Simulation summary

1. clean Ge(001)-2×1, neutral N atom on Ge's site, 1.28 nm² cell: rev-vdW-DF2//r2SCAN+rVV10 (remark: r2SCAN+rVV10 missed its lab check; includes a rearrangement of the surface) segregation energy from the ninth atomic layer to the third atomic layer (between the dimer rows) (negative if favourable) 0.19 eV